Calculations on cubic FeLiCs₂Cl₆ in No. 225 with r²SCAN+rVV10 (remark: not the ground state; doubtful) yield a directional harmonic mean hole mass ⟨1/mh*⟩⁻¹ of 1.245 m0.
With r2SCAN, we obtain for RbLiZnTe2 in I-4m2 (remark: doubtful) a directional harmonic mean hole mass ⟨1/mh*⟩⁻¹ of 0.525 m0.
With r2SCAN, we obtain for a two-dimensional crystal of monoclinic ordered SnS₁.₅Se₀.₅ in No. 8 (2 layers) a directional harmonic mean hole mass ⟨1/mh*⟩⁻¹ of 0.470 m0.
Calculations on a two-dimensional crystal of monoclinic InSb₅Se₄Te₅ in No. 8 (1 layer) with LDA yield a directional harmonic mean hole mass ⟨1/mh*⟩⁻¹ of 0.452 m0.